Simulation summary

Compound  Symmetry  System  Functional  Remark  Result
tetragonal Sc5RuPd4  P4/mmm, tetragonal  (110) surface plane, film 6.9 angstroms in thickness  DFT-PBEsol  doubtful  density of states within about 0.2 eV of the Fermi level 0.762 states/eV per atom
Ti2VGe2  P4/mbm  -  BEEF-vdW  -  density of states within about 0.2 eV of the Fermi level 0.596 states/eV per atom
Zr3Fe2Rh  -  (110) film, about 9 Å thick ({110} on the underlying cubic axes), with Ni for the outermost Fe  DFT (r2SCAN)  -  density of states within about 0.2 eV of the Fermi level 0.605 states/eV per atom; spin polarisation near the Fermi level 23.32 %; largest spin moment on one atom 1.734 μB
tetragonal Nb2FePd  P4/mmm, tetragonal  (110) surface plane, film 4.0 angstroms in thickness  HISS  -  density of states within about 0.2 eV of the Fermi level 0.660 states/eV per atom
cubic TiIrZn2  F-43m, cubic  (110) surface plane, film 12.9 angstroms in thickness  optPBE-vdW  doubtful: the cells may differ in a second way, such as a distortion that only some of them made, so their differences needn't come from the stated change  density of states within about 0.2 eV of the Fermi level 0.674 states/eV per atom
tetragonal SrMgAu5  I-4m2, tetragonal  (100) surface plane, film 14.3 angstroms in thickness  DFT-PBEsol  -  density of states within about 0.2 eV of the Fermi level 0.284 states/eV per atom
cubic Mn3Rh  Pm-3m, cubic  (111) surface plane, film 8.2 angstroms in thickness  DFT (r2SCAN)  -  density of states within about 0.2 eV of the Fermi level 1.288 states/eV per atom
cubic Ba2GaSn6  Fm-3m, cubic  -  DFT-PBEsol  doubtful  density of states within about 0.2 eV of the Fermi level 0.448 states/eV per atom
rhombohedral Sn2AsTe  R-3m, rhombohedral  -  v2-sregTM  -  density of states within about 0.2 eV of the Fermi level 0.571 states/eV per atom; mean Fermi velocity 6.824 10⁵ m/s
tetragonal Y4ScAg5  P4/mmm, tetragonal  (110) surface plane, film 9.9 angstroms in thickness  DFT (r2SCAN)  -  density of states within about 0.2 eV of the Fermi level 0.896 states/eV per atom
trigonal RuCu2Al6  P-3m1, trigonal  -  vdW-DF3-opt2  doubtful  density of states within about 0.2 eV of the Fermi level 0.385 states/eV per atom
tetragonal ScV4Ru5  P4/mmm, tetragonal  -  HISS  -  density of states within about 0.2 eV of the Fermi level 0.750 states/eV per atom